Simulation summary

The (Te(As) + Te(As)) complex in CuAu-I ordered In0.5Ga0.5As in No. 115 (an ordered alloy) was studied in HSE06 hybrid DFT, where its Eb (positive = bound) for Fermi level at the valence band maximum equals -0.26 eV, its Eb (positive = bound) for Fermi level in the middle of the gap equals -0.26 eV, its Eb (positive = bound) for Fermi level at the conduction band minimum equals -0.26 eV and its Eb (positive = bound) for neutral pair from neutral constituents equals -0.26 eV.
AuTiF6 in No. 12 was studied in r2SCAN+U+rVV10, where its monolayer ionization energy equals 8.35 eV, its monolayer electron affinity equals 6.89 eV, its layer thickness z_max − z_min from atomic coordinates equals 2.71 Å, its layer-to-layer distance in the crystal equals 3.73 Å and its closest atomic contact between neighboring layers equals 2.76 Å.